DFT results

## B82-Zr2Al (No. 194), r2SCAN structure
r²SCAN + spin-orbit coupling results
product ρλ of resistivity and mean free path (constant mean free path, along a): 15.4 ×10⁻¹⁶ Ω m²
product ρλ of resistivity and mean free path (constant mean free path, along c): 9.40 ×10⁻¹⁶ Ω m²
product ρλ of resistivity and mean free path (constant mean free path, from the conductivity's mean over directions): 12.7 ×10⁻¹⁶ Ω m²

## LaMg2Pd (Cmcm), r2SCAN structure, axes a < c < b
LAK results
product ρλ of resistivity and mean free path (constant mean free path, along a): 14.4 ×10⁻¹⁶ Ω m²
product ρλ of resistivity and mean free path (constant mean free path, along b): 47.5 ×10⁻¹⁶ Ω m²
product ρλ of resistivity and mean free path (constant mean free path, along c): 23.7 ×10⁻¹⁶ Ω m²
product ρλ of resistivity and mean free path (constant mean free path, from the conductivity's mean over directions): 22.6 ×10⁻¹⁶ Ω m²

## La1 Rh2 Si2 (No. 139), r2SCAN structure
LAK results
product ρλ of resistivity and mean free path (constant mean free path, along a): 20.6 ×10⁻¹⁶ Ω m²
product ρλ of resistivity and mean free path (constant mean free path, along c): 11.3 ×10⁻¹⁶ Ω m²
product ρλ of resistivity and mean free path (constant mean free path, from the conductivity's mean over directions): 16.2 ×10⁻¹⁶ Ω m²

## Ni2 Sb1 Te2 (No. 194), r2SCAN structure
r²SCAN + spin-orbit coupling results
remark: without dispersion, so weakly bound layers or chains may lie too far apart
product ρλ of resistivity and mean free path (constant mean free path, along a): 17.1 ×10⁻¹⁶ Ω m²
product ρλ of resistivity and mean free path (constant mean free path, along c): 70.9 ×10⁻¹⁶ Ω m²
product ρλ of resistivity and mean free path (constant mean free path, from the conductivity's mean over directions): 22.9 ×10⁻¹⁶ Ω m²